- Mo<sub>2</sub>S<sub>3</sub>Se (P3m1), neutral missing S atom (v<sub>S</sub>) (site 3 of 3), 24-atom supercell, elemental reference states: LDA (remark: doubtful: it includes the strain energy of another functional's geometry) formation energy 3.50 eV
- Si<sub>2</sub>GeSn (R3m), neutral Ge interstitial (Ge<sub>i</sub>), 52-atom supercell, elemental reference states: WC (remark: doubtful: it includes the strain energy of another functional's geometry) formation energy 2.33 eV
- gallium aluminum antimonide (Ga<sub>5</sub>AlSb<sub>6</sub>) (P3m1), neutral missing Sb atom (v<sub>Sb</sub>) (site 1 of 6), 36-atom supercell, elemental reference states: PBE (remark: doubtful) formation energy 2.64 eV
- Ti2HfCN2 (P-3m1), neutral Hf vacancy, 24-atom cell, from the pure elements: r2SCAN formation energy 3.30 eV
- Cd<sub>4</sub>SSe<sub>2</sub>Te (Pm), neutral Te-on-Se antisite defect (Te<sub>Se</sub>) (site 2 of 2), -1% biaxial strain in the (001) plane of the ordered structure, 32-atom supercell, referenced to the pure elements: vdW-DF-C09 (remark: doubtful: it includes the strain energy of another functional's geometry) formation energy 0.72 eV
- Ge<sub>2</sub>As<sub>2</sub>Te<sub>5</sub> (P-3m1), neutral Te-on-As antisite defect (Te<sub>As</sub>), 36-atom supercell, elemental reference states: PBE (remark: doubtful: it includes the strain energy of another functional's geometry) formation energy 0.66 eV
- SnSe2, neutral Se-on-Sn antisite in a sheet, 36-atom cell, Sn-rich: LDA (remark: doubtful: it includes the strain energy of another functional's geometry) formation energy 1.91 eV
- RuCuAl (F-43m), neutral Ru vacancy, 24-atom cell, from the pure elements: PBEsol formation energy -0.72 eV